Computed values

Compound  Symmetry  Functional  Remark  Energy of mixing from Ti2Co2NiAl and Nb2Co2NiAl in the Cmmm structure [meV/atom]
Al2Ni2Co4NbTi3  #8  r2SCAN  doubtful: the cell and its end members may not have kept one structure  17.38